DFT results

An O atom (bonded to 2 In and 1 Ga; 3.18 Å from the defect) at interstitial H (charge +1; as a hydroxyl; nearest metals Ga at 2.4 Å, In at 2.7 Å, Zn at 2.9 Å, In at 2.9 Å and Zn at 3.2 Å) in a-InGaZnO₄ at a low density of 4.75 g/cm³ was studied in LAK on r²SCAN geometries (remark: such values missed their lab check; a learned potential made the glass), where its ¹⁷O quadrupolar coupling constant C_Q equals 4.82 MHz.
gaseous Y(EtCp)2 (name: bis(ethylcyclopentadienyl)yttrium) was studied in ωB97M-V//ωB97X-D3(BJ) (remark: not checked against measurements), where its vertical IP equals 4.54 eV and its adiabatic ionization energy (AIE) including structural rearrangement of the cation equals 4.19 eV.
Within HSE06, the Zr(Hf)–Hᵢ complex in monoclinic HfO₂ (P2₁/c) (net spin 0 μB at charge +1 and 1 μB at charge 0) (remark: one charge is never the lowest (negative U); from an extrapolated curve; such values missed their lab check) is found to have a structural relaxation energy of the q = 0 state from the atomic positions of the q = +1 state of 0.77 eV and a S_HR in charge state 0, from the geometry of charge state +1 of 17.
Within RPBE//rev-vdW-DF2, the dissociation of adsorbed SiF into adsorbed F and Si on W(110) (remark: not checked against measurements) is found to have a reaction energy E_rxn, non-interacting separate adsorbates of 0.52 eV.
Within r²SCAN+rVV10, one CO molecule in amorphous-phase Si₄O₅N₂ (remark: not checked against measurements; a learned potential made the glass; for the intact gas, which may also react with the glass; in some cells a lower site may be missing) is found to have a median over 5 cells of the minimum solution energy (relative to the free gas, negative if bound) of -0.19 eV and an incorporation energy with zero-point correction at the most stable site (from the free gas, negative if exothermic, median over 5 cells) of -0.15 eV.
An Al atom (bonded to 4 O at 1.85 to 1.99 Å; 1.6 Å from the defect's centre; 3.1 Å into the amorphous Al2O3 from the electrode's outer plane) at an O vacancy (2.0 Å into the amorphous Al2O3 from the electrode's outer plane) in a stack of TaN(001)/amorphous Al₂O₃/TaN(001) with an excess of 4.8 O atoms nm⁻² was studied in LAK ΔSCF on r²SCAN geometries (remark: atoms' shifts narrowly missed their lab check; one small model of the interface; the stack has a lower, rebuilt form; a lower structure may be missing; the frozen core made Al's shifts 12% off in test molecules), where its Al 2p BE shift vs. the same atom without the defect equals -1.30 eV.
gaseous SiF(OSiH3) (name: fluoro(siloxo)silicon) was studied in r²SCAN-D4//ωB97X-D3(BJ) (remark: not checked against measurements), where its vertical IP equals 9.99 eV, its IE_ad equals 9.22 eV, its adiabatic electron affinity equals 0.45 eV and its vertical detachment energy of the anion equals 0.74 eV.
the GeO₂ model cluster GeCl(OH)₂-OGeH₃ at the third transition state of its germanium–oxygen bond cleavage by H₃PO₄ in aqueous medium (3 further explicit waters, etchant at 1 mol/L, associative path; at this point: Ge-O breaks) was studied in ωB97M-V/SMD//B3LYP-D4, where its Wiberg index of the scissile Ge–O bond to the leaving group equals 0.06, its IAO-derived charge of the germanium center equals 1.62 e and its leaving O atom charge (IAO) equals -0.83 e.
A surface Al atom (bonded to H and 3 O; 0.7 Å above the adsorbate-free surface's top heavy atom) beside reacted SiH2I2 (split into SiH (on O), H (on Al) and 2 × I (on Al)) on clean α-Al₂O₃(0001) surface (coverage 0.73 per nm²) was studied in HSE06 ΔSCF on r²SCAN+rVV10 geometries (remark: its lab check passed, but had no case like this; its calibration, in a metal, may not carry over; other products may be lower), where its Al 2p3/2 BE (vs. E_vac of the adsorbate-free surface, one-point calibration to experiment) equals 77.65 eV.
Within r²SCAN on PBEsol geometries, a random distribution of B on the Si sublattice of CoSi (P2₁3) (3.1 per 100 lattice sites, or 6% of the Si sites) is found to have an approximate relative contribution of cobalt to the PDOS at E_F of 96 %, an approximate relative contribution of silicon to the PDOS at E_F of 3 % and an approximate relative contribution of boron to the PDOS at E_F of 1 %.
Within r²SCAN+rVV10, the reaction GeH4 → GeH3* + H* (with the H going to the surface's O, opening one of the surface's Si-O bonds) on methylated amorphous SiO2 (a model of SiOCH), with 2.8 Si-CH3 and 1.4 OH per nm² (1.45 nm² cell) (remark: not checked against measurements; one patch of a glass that a learned potential made; the slab may have a lower form) is found to have an adsorbed-product state energy with respect to the isolated reactants (with annealing of the surface) of 0.42 eV.
Within r²SCAN ΔSCF on HSE06 geometries, an As atom (bonded to 1 Ga at 2.47 Å, 1 As at 2.49 Å and 1 In at 2.65 Å; 2.3 Å from the defect's centre; 1.0 Å into the In0.5Ga0.5As from the interface) at a regular As-As bond with added H (charge +1; 1.4 Å into the In0.5Ga0.5As from the interface) in a stack of Al2O3 on As-terminated In0.5Ga0.5As(001) (remark: atoms' shifts narrowly missed their lab check; one small model of the interface; the alloy is an ordered stand-in) is found to have an As 3d BE shift vs. the same atom without the defect of 0.14 eV.